| compound | case | theory | remark | initial-state O 1s binding-energy shift (relative to its element's mean in the defect-free film) [eV] | initial-state O 1s binding-energy shift (relative to the same atom without the defect) [eV] |
|---|---|---|---|---|---|
| low-density a-InGaZnO₄ model with ρ = 5.53 g·cm⁻³ | O atom (bonded to 1 In, 1 Ga and 1 Zn; 1.81 Å from the defect) at interstitial H (charge +1; as a hydroxyl; nearest metals In at 2.6 Å, In at 2.6 Å, Ga at 2.8 Å, Zn at 3.1 Å and In at 3.1 Å) | DFT-r2SCAN | not checked against measurements; a learned potential made the glass; includes a lasting rearrangement of the glass; without the cell's charged background, about 0.2 eV higher per unit of positive charge; with the core hole its sign may differ | 0.10 | 0.28 |